compound; case; theory; remark; log10[uptake rate on Cu(111) / uptake rate on SiOCH] at 150 °C; log10[uptake rate on Cu(111) / uptake rate on SiOCH] at 250 °C
bare Cu(111) vs. methylated amorphous SiO2 standing in for SiOCH, σ(Si-CH3) = 2.8 nm⁻², σ(OH) = 1.4 nm⁻²; "initial uptake of RuO4 after the inhibitor butylphosphonic acid (100 Pa; a layer with a one-molecule gap in each cell wherever it stays, which leaves SiOCH with none), p_precursor = 10 Pa"; transition-state theory on rev-vdW-DF2//r2SCAN+rVV10 (no better than guessing on published processes); "this method missed its lab check on sticking probabilities; first steps on ideal surfaces, not a film's selectivity; one patch of a glass that a learned potential made; the slab may have a lower form; this approach missed its lab check on selectivity; uptake on Cu(111) is rough; uptake on SiOCH may be too low"; 5.9; 4.6